Crystal; Symmetry; Theory; Result; expt.
monoclinic KMo₃O₉; C2/m, no. 12; r2SCAN+rVV10; "net transport spin polarization along the majority-spin direction 0.0 %; square root of the Fermi-surface average of v_F² 3.80 10⁵ m/s; ωp,min over all directions 0.05 eV; ρ × λ 73.7 10⁻¹⁶ Ω m²; resistivity–mean free path product along the most favorable axis 25.9 10⁻¹⁶ Ω m²; largest principal plasma frequency 2.69 eV"; -
L12 LaPd₃; -; r2SCAN meta-GGA; net transport spin polarization along the majority-spin direction 0.0 %; -
alpha-N₄Si₃; -; r2SCAN meta-GGA; "frequency of the strongest IR mode between 770 and 1250 cm⁻¹ 848 cm-1; IR intensity ratio I_max(770–1250 cm⁻¹)/I_total(full spectrum) 27 %; IIR of the most intense line in the range 770–1250 cm⁻¹ 2463 km/mol per formula unit; ΣI_IR/V (770–1250 cm⁻¹) 110.23 km/mol per Å³"; -
rhombohedral Hf₄N₅Ta; R3̄m, no. 166; r2SCAN meta-GGA; V/N 11.4 Å3/atom; -
CaPt2Ge2; I4/mmm; r2SCAN, for the best-conducting or the mean polarisation; lowest plasmon energy for the most conductive or the average polarisation 15.06 eV; -
AgPbOBr; P4/nmm; r2SCAN+rVV10, averaged at 300 K; average hole effective mass 1.60 mₑ; -
orthorhombic K₂PdPt₂Se₄; Fmmm, no. 69; r2SCAN+rVV10; magnetic moment per atom 0.00 μB per atom; -
YAgTe2; P3m1; r2SCAN meta-GGA; high-frequency dielectric constant 8.75; -
thortveitite-type In₂O₇Si₂; -; HSE06 hybrid DFT; "calculated smallest direct gap 4.82 eV; ρ_calc 5.01 g/cc; energy above the lowest-energy combination of other phases -12 meV per atom"; density 5112 kg/m³, or 5.112 g/cm³
tetragonal AgLiO₄Sr₂; P4/mmm, no. 123; r2SCAN meta-GGA; ΔEf -2.00 eV atom⁻¹; -
orthorhombic LiN₃NbTi; Imm2, no. 44; a learned potential, on a structure that the potential relaxed and DFT didn't; "mean atomic volume of the structure optimised with a machine-learned potential and not with DFT 9.54 Å3/atom; ΔEf with both energy and relaxation from an ML potential instead of DFT -1.301 eV atom⁻¹; energy relative to competing phases from a machine-learning potential, on a geometry optimized with the potential but not with DFT 6 meV per atom"; -
trigonal AlGaYb; P3̄m1, no. 164; DFT (PBEsol); intrinsic resistivity at 300 K 17.5 μΩ·cm; -